Calculated properties

| Crystal | Symmetry | System | Functional | Remark | Result |
|---|---|---|---|---|---|
| SrCu₂O₃ | Cmmm, No. 65 | (001)-plane biaxial strain: -3% | PBE | - | DOS within ~0.2 eV of EF 0.301 states/eV per atom; strain energy per atom 33.38 meV per atom |
| In2AlSb3 | I-4m2 | -0.5% biaxial strain in the (001) plane | r2SCAN | - | lowest ω_opt(Γ) (< 0 if imaginary) 41.10 cm⁻¹ |
| CdSn₂Te₃ | P3̄m1, No. 164 | lattice parameters set to CdGe₂Te₃ values | PBE | doubtful | DOS within ~0.2 eV of EF 0.176 states/eV per atom |
| Ta4MoWCo2 | P4/mmm | +2.25% biaxial strain in the (110) plane, other dimensions held | EAM (force field) | - | strain energy per atom 17.30 meV per atom; average in-plane normal stress (+ tensile, − compressive) 7.557 GPa |
| AlBNAs | P-6m2 | - | r2SCAN+D3(BJ)-ATM | doubtful: it relaxed to a cell whose proportions differ from the given one's by over 8% | calculated band gap 0.36 eV |
| Pb₂HfSnO₆ | I4/m, No. 87 | - | PBE | doubtful: it includes the strain energy of another functional's geometry | enthalpy of formation -1.93 eV/atom |
| ordered In₀.₇₅Al₀.₂₅P | I2₁2₁2₁, No. 24 | - | LAK | doubtful: it includes the strain energy of another functional's geometry | ΔE vs. P4̄m2 order -8.087 meV per atom |
| RuPd | P4/mmm, No. 123 | lattice parameters set to MnPd values | LDA (VWN) | - | DOS within ~0.4 eV of EF 1.473 states/eV per atom |